{"compound": "SiH(CH₃)₃* → Si(CH₃)₃* + H* on Ru(0001) precovered with 5.9 CH₃/nm²", "system": "simulation cell of 1.02 nm² in the surface plane", "method": "rev-vdW-DF2", "remark": "this method missed its lab check on clean surfaces' barriers; any barrier to entering the layer is left out", "apparent activation energy relative to the gas-phase reactant [eV]": -0.26}
{"compound": "loss of one F atom from adsorbed SiH₂F₂ to the Ir(100) surface, leaving SiH₂F* and F*", "method": "optB88-vdW//rev-vdW-DF2", "remark": "the same calculation in rev-vdW-DF2 missed its lab check; it probably has a faster way to split; only an estimate, as no saddle converged; a reactant or product has no intact minimum", "apparent activation energy relative to the gas-phase reactant [eV]": -0.28}
{"compound": "reaction MoHCp(CO)3* → MoH(cyclo[CCHCHCHCH])(CO)3* + H* on Mo(110) precovered with 11.4 H per nm²", "system": "simulation cell of 1.75 nm² in the surface plane", "method": "optB88-vdW//rev-vdW-DF2", "remark": "the same calculation in rev-vdW-DF2 missed its lab check on clean surfaces' barriers; the barrier may be far too high, as the path may not begin at the reactant's lowest pose", "apparent activation energy relative to the gas-phase reactant [eV]": -2.37}
{"compound": "reaction HI* → H* + I* on Rh(111) precovered with 1.9 (Cp) per nm²", "system": "simulation cell of 1.57 nm² in the surface plane", "method": "rev-vdW-DF2", "remark": "this method missed its lab check on clean surfaces' barriers; any barrier to entering the layer is left out; the saddle is mainly another motion than the bond's breaking", "apparent activation energy relative to the gas-phase reactant [eV]": -0.58}